ωB97M-V/SMD//B3LYP-D4 with 12 explicit outer waters gives [Ga(C2H3N3)2(OH)(H2O)3]²⁺(aq) (octahedral, singlet, ligand bound by 2 ring N, protonated at ring N ×2; ligand, in any protonation state: 1,2,4-triazole) a total outer-water charge (IAO) of 0.44 e. ωB97M-V/SMD//B3LYP-D4 with 12 explicit outer waters predicts that [Cr(C3H2O4)(OH)(H2O)3](aq) (octahedral, quartet, ligand bound by 2 carboxyl O; ligand, in any protonation state: malonate) has a total outer-water charge (IAO) of 0.08 e.